First-principles data

Within r2SCAN, SrCu4P2 in R-3m (element: Cu) is found to have a mean screening shift of the Cu 2p3/2 core level of 0.30 eV.